Calculations on the aqueous oxidation of the Ge-Si bond of Ge(SiH3)(OH)2-SiH3 (a cluster model of SiGe) by H2O2 with HCl (3 further explicit waters, etchant at 1 mol/L, its parts already together, a second alternative to the lowest path found, multistep oxidation) with ωB97M-V/SMD//B3LYP-D4 (remark: this method missed its lab check; ωB97M-V's barriers for Ge and SiGe are far above those from measured etch rates) yield a Gibbs energy barrier at 25 °C (largest rise from the reactants or any minimum reached first) of 91.8 kJ/mol.
With optB88-vdW//rev-vdW-DF2, we obtain for the decomposition of MoOI2* into MoOI* and I* over the Mo/Si-terminated (110) facet of MoSi2 in its tetragonal phase (remark: the same calculation in rev-vdW-DF2 missed its lab check; the saddle has no imaginary mode on a rigid slab) an activation barrier from the adsorbed reactant of 0.46 eV.
Calculations on an O atom (neighbours Ga at 1.87 Å (which has 4 O), Ga at 1.87 Å (4 O), Ga at 1.92 Å (4 O)) in Ga-Zn-O in the amorphous phase (Ga:Zn at. ratio 5:1) (defect-free, quenched sample 8, 1 eV broadening, energy scale calibrated to ZnO's measured peak) with r2SCAN with a full core hole (remark: not checked against measurements; a learned potential made the glass) yield a peak cross-section of the O K-edge absorption (the only peak) of 1.78 Mb.
With DFT-HSE06, we obtain for F on O's site next to Sn on Si's site in alpha-quartz SiO2 (P3221) (in its lowest form at each charge) (remark: not checked against measurements) a transition level above valence band (+1/0) of 3.66 eV, a pressure coefficient of the transition level's height above the valence band (+1/0) of 174 meV/GPa and a pressure coefficient of the transition level's depth below the conduction band (+1/0) of -69 meV/GPa.